gas-phase reaction Sn(iPr)(NMe2)3 + NH3 → Sn(iPr)(NH2)(NMe2)2 + HNMe2 / PBE0-D3(BJ) (remark: not checked against measurements) / ΔrH(298 K) 2.1 kJ mol⁻¹ / entropy of reaction at 298 K and 1 bar 35 J/(mol K)